Q: What does r2SCAN on HSE06 geometries give for the Ti-C pair (Ti_{Al}–C_{N}) in AlN (charge -1, spin 1/2, about Cs symmetry, nucleus: Ti with 1 C at 1.93 Å and 3 N at 2.02 to 2.10 Å, part of the defect and with the most spin) (remark: transition-metal guests' couplings missed their lab check; much of the isotropic part may be the PAW potential's error; the orbital term is left out, and may be large; in a test radical the isotropic part was over 25% off the all-electron value)?
A: The ⁴⁷Ti isotropic hyperfine coupling constant is 27.0 MHz.